Computed values

When antipolar o-ZrO2 (Pbca) with 6.25% In cation substitution compensated by 1.56% vacancies on the O sublattice (epitaxially strained to the (111) plane of the polar phase at +2% biaxial strain, in its own lowest-energy orientation, single Zr30In2O63 SQS) is calculated with HSE06 on r2SCAN+rVV10 geometries (remark: not checked against measurements), the relative energy with respect to the ferroelectric Pca2_1 film is 6.2 meV per formula unit.
When an ordered monolayer of the silanetriol C12H28O3Si (O-H* + R-Si(OH)3 → O-Si(OH)2R* + H2O, R = dodecyl) on hydroxylated monoclinic ZrO2(-111) with 4.5 bridging OH per nm² (2.25 molecules/nm², 1 per cell) is calculated with optB88-vdW on rev-vdW-DF2 geometries (remark: this kind of calculation missed its lab check; such changes were mostly too negative; the silanes aren't cross-linked; protons moved, so the layer isn't quite the equation's product; includes a rearrangement of the surface), the change in work function after coating, taken as the vacuum-level step with band bending neglected is -0.64 eV.
When a missing aluminum atom near the interface of Al0.5Ga0.5N coherently grown on GaN(0001) (6.0 Å into the Al0.5Ga0.5N from interface 2, the N face, (000-1), of GaN against Al0.5Ga0.5N, at a site bonded to 4 N, Fermi level at the VBM of GaN, against fcc Al) is calculated with HISS (remark: one site in one model; a broken-symmetry spin state; a hybrid's energy for a metal is a doubtful reference; not checked against measurements), the E_form(q = +1) is 8.82 eV.
We ran PBEsol on HSE06 geometries on the V(O)–W(Hf) complex in m-hafnium dioxide (charge +2, spin 1, on the O site with 3 Hf at a mean 2.08 Å, about C1 symmetry, nucleus: Hf with 7 O at 2.04 to 2.35 Å, 3.48 Å from the atom with the most spin) (remark: hardly checked against measurements for such a metal; the isotropic part lacks core polarization) and found that its ¹⁷⁷Hf Fermi contact hyperfine interaction is 14.9 MHz and its dipolar ¹⁷⁷Hf hyperfine coupling constant T (A∥ = a_iso + 2T) is 0.64 MHz.
When Co at the (221)[1-10] Σ9 STGB of fcc Rh (GB solute coverage = 1.15 atoms nm⁻²) is calculated with RPBE (remark: the same calculation in r2SCAN missed its lab check), the segregation energy at the most stable site, relative to the most stable site in bulk Rh (negative = bound) is -0.11 eV.
We ran HSE06 (partly with r2SCAN force constants) + T-matrix on the point defect Si(N) in alpha-gallium(III) nitride (electrically neutral, paramagnetic with 1 unpaired e⁻) (remark: not checked against measurements; leaves out scattering by the defect's spin or reorientation; the change in the bonds probably reaches beyond the atoms calculated; from a small supercell, whose images affect the defect strongly) and found that its f_res,min from the phonon scattering phase shifts, sharp or broad resonance is 2.9 THz.
When the K(i)–C(O) complex in quartz (silicon dioxide) [P3221] (charge +1, spin 1, about C1 symmetry, nucleus: Si with 4 O at 1.61 to 1.62 Å, 4.32 Å from the atom with the most spin) is calculated with hybrid DFT (HSE06) (remark: the isotropic part lacks core polarization), the smallest-magnitude principal value of the ²⁹Si hyperfine tensor is -3.42 MHz, the intermediate-magnitude principal value of the ²⁹Si hyperfine tensor is -3.47 MHz and the largest-magnitude principal value of the ²⁹Si hyperfine tensor is -4.80 MHz.
When the reaction Sn(OCH3)* + F* + Si(CH3)3(OCH3)(g) → Sn(OCH3)2* + SiF(CH3)3(g) at a top Sn atom (originally bonded to 6 F) on SnF4(001) (1.65 nm² slab cell) is calculated with r2SCAN+rVV10 (remark: not checked against measurements), the reaction energy for uptake of the ligand is -0.37 eV.
We ran BEEF-vdW on rescaled rev-vdW-DF2 geometries on Zr substituting for one Mo atom in the first layer of the Mo(111) surface (remark: the same calculation in rev-vdW-DF2 missed its lab check on pure metals) and found that its E_f(Zr_Mo) with respect to solid Zr and Mo is -0.95 eV and its energy of segregation from the corresponding site 5.2 Å deep to this site (negative if favorable) is -1.03 eV.
We ran rev-vdW-DF2 on the band of the Ga-O stretch of O bonded to Ga and W (mixed with the W-O stretch of O bonded to Ga and W; one mode per cell) at the reacting site after the step O-H* + O-WF5* → (O)2WF4* + HF (earlier: WF6 binds at O-H and loses F as HF) on amorphous InGaZnO4 with 6.9 OH/nm² (1.2 nm² per periodic cell) (remark: not checked against measurements; one small patch, and a learned potential made the glass; the product may have lower forms) and found that its IR band intensity per simulation cell (electric field along the surface normal) is 10 km/mol.
We ran hybrid DFT (HSE06) on the V(In)–Fe(In) complex in zinc-blende indium(III) phosphide [F-43m] (in the energetically most favorable arrangement on its migration route) (remark: a rival form or path lies close; the same calculation in r2SCAN missed its lab check) and found that its minimum eigenvalue of the elastic dipole tensor P(q = -3), electron chemical potential at the VBM (positive for a defect that expands the host) is -11.6 eV, its second-largest principal value of the elastic dipole tensor P_ij at q = -3 with the Fermi level at the valence band edge (positive sign for expansion) is -11.0 eV and its maximum eigenvalue of the elastic dipole tensor P_ij for q = -3 and E_F = E_VBM (positive = expansive) is -10.3 eV.
When the first intermediate in the aqueous cleavage of the Si-O bond of Si(CH3)(OH)2-OSi(OH)3 (a cluster model of a low-k organosilicate) by H3PO4 with H3O⁺ (3 further explicit waters, etchant at 1 mol/L, its parts already together, associative path; at this point: adduct) is calculated with ωB97M-V/SMD//B3LYP-D4, the Wiberg bond index of the Si–O bond to the leaving group is 0.70, the charge of the central Si in Knizia's intrinsic atomic orbital scheme is 1.79 e and the IAO charge on the leaving O is -1.01 e.
We ran DFT-PBEsol on N grain-boundary diffusion in fcc Ir along the Σ5 (310)[001] symmetric tilt boundary (remark: the same calculation in r2SCAN missed its lab check) and found that its segregation energy referenced to the solute's lowest-energy site in bulk Ir (negative values favor segregation) is -1.68 eV.
When Hf on Al's site next to N on O's site in alpha-Al2O3 [R-3c] (charge -1, spin 1/2, about C1 symmetry, nucleus: O with 3 Al at 1.79 to 1.99 Å and 1 Hf at 2.08 Å, 2.08 Å from the atom with the most spin) is calculated with DD-PBE0 on HSE06 geometries (remark: the sign means little, as η is near 1), the ¹⁷O quadrupole coupling constant is -2.44 MHz.
We ran r2SCAN+rVV10 on the etch reaction CoF2(s) + HCl(g) → CoFCl(g) + HF(g) of bulk CoF2 [P42/mnm] and found that its overall energy of reaction per atom etched is 2.72 eV.
We ran r2SCAN with HSE06 band edges on the point defect Ga(Ti) in Pb2ZrTiO6 (lead zirconate titanate 50/50) [R3m] (remark: a further charge may be stable; this method missed its lab check) and found that its lower end of the stable charge-state range is -1 e.
We ran DFT (r2SCAN) on an O atom (bonded to 3 In and 1 Ga; 3.52 Å from the defect) at interstitial H (charge +1; as a hydroxyl; nearest metals In at 2.4 Å, In at 2.4 Å, In at 2.8 Å, In at 2.9 Å and In at 2.9 Å) in amorphous indium-gallium oxide (3:1 In:Ga) (remark: such values missed their lab check; a learned potential made the glass) and found that its C_Q(¹⁷O) is 2.80 MHz and its quadrupolar asymmetry parameter η_Q is 0.78.
We ran r2SCAN+rVV10 on the reaction GeH4(g) → GeH3* + H* (dissociative adsorption) at the two atoms of one dimer (bare Si and bare Si) on 3C-SiC(001) (2×1), H-covered apart from the site (in-plane supercell area 1.52 nm²) and found that its ZPE correction to the activation barrier, relative to the adsorbed state is -0.03 eV, its zero-point vibrational energy (ZPVE) correction to the TS energy, relative to the separated reactants is 0.02 eV, its zero-point vibrational energy (ZPVE) correction to the adsorption energy of the reactant before it reacts is 0.06 eV and its zero-point energy correction to the reaction energy from the separated reactants to the product is 0.10 eV.
When the aqueous oxidation of the Si-H bond of Si(SiH3)2(OH)-H (a cluster model of silicon) by H2O2 with HF (3 further explicit waters, etchant at 1 mol/L, its parts already together, an alternative to the lowest path found, multistep oxidation) is calculated with LC-ωPBE-D3(BJ)/SMD//B3LYP-D4 (remark: this method missed its lab check), the Gibbs free energy barrier at 25 °C (largest rise from the reactants or any preceding minimum) is 134.9 kJ/mol.
We ran HSE06-D3(BJ)//r2SCAN+rVV10 on the reaction Zn* + 2 Cl* + 2 H2O(g) → Zn vacancy + Zn(OH)2(g) + 2 HCl(g) at a top Zn atom (originally bonded to 4 Cl) on δ-ZnCl2 (100) slab (1.82 nm² slab cell) (remark: r2SCAN+rVV10 missed its lab check on which materials etch) and found that its overall energy of reaction per atom etched is 4.68 eV.
We ran DFT (r2SCAN) on a Ga atom (bonded to 4 O; 3.68 Å from the defect) at an O vacancy holding two H (charge 0; as two H on metals; the missing O was bonded to 3 Ga; nearest metals Ga at 1.9 Å, Ga at 1.9 Å, Ga at 2.1 Å, Ga at 3.1 Å and Ga at 3.6 Å) in amorphous In-Ga oxide (In:Ga = 1:5) (remark: not checked against measurements; a learned potential made the glass; with the core hole its sign may differ) and found that its Ga 1s binding energy shift in the initial-state approximation, relative to the Ga mean in the pristine film is -0.26 eV and its initial-state chemical shift of the Ga 1s XPS binding energy from the same atom's defect-free value is -0.01 eV.
When an O atom (bonded to 1 In, 1 Ga and 3 Zn; to 1 In, 1 Ga and 2 Zn without the defect; 3.19 Å from the defect) at an O vacancy (charge +2; the missing O was bonded to 4 In; nearest metals In at 2.3 Å, In at 2.4 Å, In at 2.4 Å, Zn at 2.8 Å and In at 3.3 Å) in In-Ga-Zn oxide (amorphous, 1:1:2 metal atomic ratio) is calculated with LAK on r2SCAN geometries (remark: such values missed their lab check; a learned potential made the glass; includes a lasting rearrangement of the glass), the C_Q(¹⁷O) is 2.74 MHz.
When a Zn atom (bonded to 4 O; 3.99 Å from the defect) at an O vacancy with one H 2.6 Å away (charge -1; as H on metal; the missing O was bonded to 1 Ga and 3 Zn; the metals nearest to the vacant site are Ga at 1.5 Å, Zn at 1.7 Å, Zn at 1.8 Å, Zn at 3.0 Å and Ga at 3.3 Å) in In-Ga-Zn oxide (amorphous, 1:3:2 metal atomic ratio) is calculated with DFT (r2SCAN) (remark: such values missed their lab check; a learned potential made the glass; metals trap two of the electrons, and in HSE06 such forms are almost never as stable as charge +1), the ⁶⁷Zn C_Q is 23.6 MHz and the quadrupolar asymmetry parameter η_Q is 0.77.
We ran DFT (r2SCAN) on an O atom (bonded to 1 In and 3 Zn at 1.93 to 2.15 Å) in amorphous In-Zn oxide (In:Zn = 1:1) (defect-free, quenched sample 6) (remark: such values missed their lab check; a learned potential made the glass) and found that its C_Q(¹⁷O) is 1.61 MHz and its quadrupolar asymmetry parameter η_Q is 0.80.
We ran HSE06 on r2SCAN+rVV10 geometries on 2H-MoS2 (P63/mmc) with Os on 4.17% of the Mo sites (7.7×10²⁰ cm⁻³) (bulk layered crystal, periodic array of neutral dopants, at the undoped r2SCAN+rVV10 lattice, site symmetry mm2, no spin-orbit coupling) (remark: not checked against measurements) and found that its theoretical E_g (undoped host) is 1.489 eV and its theoretical E_g between filled and empty bands (doped supercell, sampled k-points) is 0.969 eV.
When the reaction AsH2C(CH3)3(g) + CH3* → AsHC(CH3)3* + CH4(g) (exchange with a surface group; the molecule's H atom bonds to the surface group's C atom, and the rest of the molecule stays on the surface) at a surface Ga atom on otherwise bare GaSb(110) (with an H-terminated Sb neighbour, 1.58 nm² supercell) is calculated with transition-state theory on ωB97M-V//r2SCAN+rVV10 (remark: not checked against measurements), the log₁₀ of the first-order rate constant for reaction from the adsorbed state, in s⁻¹, at 400 °C is 1.5, the log₁₀ of the first-order rate constant for reaction from the adsorbed state, in s⁻¹, at 550 °C is 3.5 and the log₁₀ of the first-order rate constant for reaction from the adsorbed state, in s⁻¹, at 700 °C is 4.9.
We ran RPBE//rev-vdW-DF2 on the reaction SiH2I2* → SiH2I* + I* on Co/Si-terminated CoSi(100) precovered with 1.9 (EtCp) per nm² (1.56 nm² cell) (remark: the barrier may be too low, as DFT didn't follow the whole path; the clean surface's cell may differ in width) and found that its transition-state energy relative to that on the clean surface, both referenced to the gas phase is 0.96 eV.
When an ordered monolayer of the alcohol C12H26O (R-OH → RO* + H*, R = dodecyl, H* on a surface anion) on bare tetragonal SrTiO3(001), SrO-ended (3.3 molecules/nm², 1 per cell) is calculated with optB88-vdW on rev-vdW-DF2 geometries (remark: not checked against measurements), the energy change per molecule on reaction of the gas with the uncoated surface (negative if energy is released) is -2.67 eV.
When gaseous MoCpI(CO)3 is calculated with ωB97X-D3(BJ), the electric dipole moment is 5.27 D.
We ran DD-r2SCAN on the point defect Cd(Ga) in β-gallia [C2/m] (Ga site in a shell of 6 O, mean radius 2.00 Å, charge states 0 and -1 with net moments of 1 μB and 0 μB respectively) (remark: such values missed their lab check) and found that its reorganisation energy λ for q = 0, starting at the q = -1 equilibrium geometry is 0.89 eV, its HR factor, q = 0, starting at the q = -1 geometry is 24, its effective vibrational energy ħΩ of the charge 0 state along the 0/-1 configuration coordinate is 30 meV, its reorganisation energy λ for q = -1, starting at the q = 0 equilibrium geometry is 1.24 eV, its HR factor, q = -1, starting at the q = 0 geometry is 29 and its effective vibrational energy ħΩ of the charge -1 state along the 0/-1 configuration coordinate is 38 meV.
When the etch step *Y + *OH + HF(g) + H2O(g) → *Y-F + H2O(g) + H2O(g) (HF turning OH into H2O, with H2O as the proton's relay) on hydroxylated bixbyite Y2O3(111), with 3.1 bridging OH per nm² (1.94 nm² slab cell) is calculated with ωB97M-V//r2SCAN+rVV10 (remark: not checked against measurements), the co-adsorption energy of both molecules before reaction (negative if bound) is -1.34 eV, the E_rxn, isolated reactants to isolated products is -0.60 eV, the ΔE_rxn (separated reactants → adsorbed products, before desorption) is -2.36 eV and the co-desorption energy of the two gaseous products is 1.75 eV.
We ran DFT-PBEsol on Be-doped layered hexagonal ZnO (8.33% of cation sites, layers held flat) (pinned to the wurtzite polymorph's (0001) surface mesh, biaxial in-plane strain of +2%, cation disorder from a single Zn44Be4O48 SQS) (remark: not checked against measurements) and found that its cell length a is 3.245 angstrom and its cell parameter c is 4.782 angstrom.